Calculated properties

compound, case, method, energy of substitution [eV]
auricupride (AuCu₃), "Be_Cu center, 1 of 24 replaced", HSE, 0.24